Calculated properties

* Nb2VB6 (R-3m, No. 166): PBEsol DOS near E_F (about ±0.4 eV) 0.409 states/eV per atom, ΔE_mix vs. P6/mmm VB2 and P6/mmm NbB2 26.04 meV atom⁻¹